At the DFT-r2SCAN level, natisite-type lithium titanosilicate shows a D_calc of 3.11 g cm⁻³, an energy relative to competing phases of -16 meV per atom and an energy of cohesion of 5.92 eV/atom.
According to DFT-PBEsol, Zr4O5N2 (C2/m) has a total magnetic moment per atom of 0.00 μB/atom.
At the r2SCAN+rVV10 level, CaInPTe (P63mc) shows a D_calc of 4.59 g cm⁻³, an energy relative to competing phases of 226 meV per atom and an energy of cohesion of 3.64 eV/atom.
At the DFT-r2SCAN level, BaSrMgWO6 (F-43m) shows a theoretical minimum direct energy gap of 3.37 eV.
At the DFT-r2SCAN level, the Ba4Nb2O9(10-10) surface (P321) shows a surface energy of 0.97 J/m^2.
According to r2SCANh, ZnUHf22O24N16 (Pm) has a total magnetic moment per atom of 0.00 μB/atom.
At the G0W0@r2SCAN level, Cd2SCl2 (P-3m1) shows a theoretical G0W0 band gap of 3.50 eV.
When PbTe (Fm-3m) is measured, the bulk modulus is 41.1 GPa (303 K). At the DFT-r2SCAN level, B1 lead(II) telluride shows an incompressibility of 42 GPa.
At the LDA against the same mixture level, Na2Si(PO4)2 (P-3) (compare: mixture) shows a LDA energy relative to the mixture of competing phases of -5 meV per atom.
According to r2SCAN+rVV10, K3SrY2Sc6Ni6Bi7Se3 (R3m) has a total magnetic moment per atom of 0.00 μB/atom.
According to DFT-r2SCAN, CoNi6Pb (P4/nmm) has an atomic volume of 13.2 Å^3/atom.
At the DFT-HSE06 level, Ni5CuZnGa2As (R3m) shows a theoretical energy band gap of 0.00 eV.